Simulation summary

## Si0.5Ge0.5(100)-(2×1), with one H on each dimer atom, etch step (*Ge)(*GeH)(*Si)SiH + F2(g) → (*Ge)(*GeH)SiHF + *SiF (F2 breaking the Si-Si back bond), at the Si that starts bonded to H at 1.49, Si at 2.36, Ge at 2.40 and Ge at 2.45 Å, whose 2.36 Å bond breaks, 1.22 nm² cell
r²SCAN+rVV10 results
remark: one random arrangement of the alloy
zero-point energy correction to the reaction energy relative to the separated reactants: 0.08 eV

## otherwise H-terminated Ge(001)-(2×1), reaction PHC(CH3)3* → PH2* + CH2C(CH3)2(g) (β-hydride elimination; the group's β H atom goes to the P atom that bore the alkyl) at the two atoms of one dimer (Ge-PHC(CH3)3 and Ge-H), 2.56 nm² cell
r²SCAN+rVV10 results
ZPE correction to the reaction energy, with separated products as the final state: -0.18 eV

## amorphous GeO2, reaction Ge-O + HCl → Ge-Cl + H-O of one molecule with one Ge-O bond, at one 1.74 Å bond picked as typical, with the attacked Ge bonded to 4 O, and the leaving O to 2 Ge at an angle of 127° to the bond
r²SCAN+rVV10 results
remark: a learned potential made the glass; the attacked bond doesn't fully break
ZPE correction to the reaction energy (from the gas-phase molecule and pristine glass): 0.15 eV

## Ru(10-10) with a terrace Cl density of 1.1 per nm², etch step *RuO + *Cl → RuOCl(g) (the Ru is an adatom, and takes Cl from the terrace), 0.92 nm² cell
r²SCAN+rVV10 results
remark: r2SCAN+rVV10's magnetism here may be an artefact; the open-shell product is less sure
ZPE correction to ΔE_r to the separated products: -0.04 eV

## amorphous-phase SrTiO3, reaction Sr-O + HF → Sr-F + H-O of one molecule with one Sr-O bond, at one 2.55 Å bond picked for a low transition state, with the attacked Sr bonded to 6 O, and the leaving O to 1 Ti and 3 Sr at angles of 93°, 100° and 143° to the bond
r²SCAN+rVV10 results
remark: a learned potential made the glass; other bonds change too; the molecule falls apart with no barrier; the attacked bond doesn't fully break
ZPE correction to the reaction energy (from the gas-phase molecule and pristine glass): 0.08 eV

## amorphous Zr2Al2O7, reaction Zr-O + HCl → Zr-Cl + H-O of one molecule with one Zr-O bond, at one 2.18 Å bond picked as typical, with the attacked Zr bonded to 7 O, and the leaving O to 1 Al and 3 Zr at angles of 99°, 99° and 131° to the bond
r²SCAN+rVV10 results
remark: a learned potential made the glass; other bonds change too; the molecule falls apart with no barrier; the attacked bond doesn't fully break; includes a lasting rearrangement of the glass
ZPE correction to the reaction energy (from the gas-phase molecule and pristine glass): 0.19 eV

## hydroxyl-covered β-Ga2O3(010) surface bearing 5.8 terminal and 5.8 bridging OH groups nm⁻², reaction O-H* + GaMe2(OiPr) → O-GaMe(OiPr)* + CH4 (first ligand exchange), 1.37 nm² cell
r²SCAN+rVV10 results
remark: a surface atom is also pulled from its site; other bonds change too
zero-point vibrational energy (ZPVE) correction to the reaction energy between separated reactants and separated products: -0.02 eV

## amorphous-phase In2O3, reaction In-O + CH3OH → In-OCH3 + H-O of one molecule with one In-O bond, at one 2.05 Å bond picked as typical, with the attacked In bonded to 6 O, and the leaving O to 3 In at angles of 102° and 130° to the bond
r²SCAN+rVV10 results
remark: a learned potential made the glass; other bonds change too; the molecule falls apart with no barrier; the attacked bond doesn't fully break; includes a lasting rearrangement of the glass
ZPE correction to the reaction energy (from the gas-phase molecule and pristine glass): 0.12 eV

## a-Si3N4 (4.3 F nm⁻², 4.3 NH nm⁻²), etch step (*N)2SiF2 + ClF3(g) → (*N)SiF3 + *N(ClF2) (ClF3 breaking the Si-N back bond; once the site has reacted with 1 HF), at the Si that starts bonded to F at 1.58, F at 1.58, N at 1.72 and N at 1.74 Å, whose 1.72 Å bond breaks, 1.16 nm² cell
r²SCAN+rVV10 results
remark: its edge-sharing tetrahedra may be unusually reactive; one patch of a glass that a learned potential made; one site of one small amorphous model; the surface is metastable, as it has a lower form
zero-point energy correction to the reaction energy relative to the separated reactants: 0.04 eV

## hydroxylated monoclinic HfO2(-111), with 2.3 terminal OH and 2.3 bridging OH per nm², reaction O-H* + BBr3 → O-BBr2* + HBr (first ligand exchange), 1.31 nm² cell
r²SCAN+rVV10 results
change in zero-point energy from isolated reactants to isolated products: -0.13 eV

## bare (110)-oriented GaSb substrate, etch step Br2(g) → 2 Br (each on 1 Ga) (Br2 breaking its Br-Br bond), 1.58 nm² cell
r²SCAN+rVV10 results
zero-point energy correction to the reaction energy relative to the separated reactants: 0.01 eV

## bare SnO2 rutile (110), etch step *Sn + *OH + HCl(g) → *Sn-Cl + H2O(g) (HCl turning OH into H2O; once the site has reacted with 1 HCl), 1.29 nm² cell
r²SCAN+rVV10 results
remark: sensitive to the slab's thickness
zero-point contribution to ΔE_rxn from separated reactants to separated products: 0.04 eV

## amorphous-phase La2O3, reaction La-O + HBr → La-Br + H-O of one molecule with one La-O bond, at one 2.36 Å bond picked for a low product, with the attacked La bonded to 6 O, and the leaving O to 3 La at angles of 105° and 114° to the bond
r²SCAN+rVV10 results
remark: a learned potential made the glass; other bonds change too; the molecule falls apart with no barrier; the attacked bond doesn't fully break
ZPE correction to the reaction energy (from the gas-phase molecule and pristine glass): 0.16 eV

## 3C-SiC(001) (2×1), H-covered apart from the site, reaction CH3* + H* → CH2* + H2(g) (elimination from an adsorbed fragment; the group's H leaves with the other site's H) at the two atoms of one dimer (Si-CH3 and Si-H), 1.52 nm² cell
r²SCAN+rVV10 results
remark: a structure isn't fully relaxed; its electronic state is in doubt
ZPE correction to the reaction energy, with separated products as the final state: -0.33 eV

## bare siloxane-terminated α-quartz SiO2(0001), reaction NH3 → NH2* + H* (dissociative adsorption), 1.44 nm² cell
r²SCAN+rVV10 results
remark: another bond may react more easily; may be largely strain
ZPE correction to the reaction energy, separated reactants to product: 0.14 eV

## H-covered 4H-SiC(000-1), reaction Cl(g) + H* → HCl(g) (abstraction by a radical) at a surface C atom, 0.98 nm² cell
r²SCAN+rVV10 results
change in zero-point energy from isolated reactants to isolated products: -0.11 eV

## GaP(110), otherwise clean, reaction PH2* + H* → PH* + H2(g) (elimination from an adsorbed fragment; the group's H leaves with the other site's H, and its P atom bonds to that site) at two bonded surface atoms (Ga-PH2 and P-H), 1.25 nm² cell
r²SCAN+rVV10 results
remark: the surface rearranged as it relaxed
ZPE correction to the reaction energy, to the separated products: -0.16 eV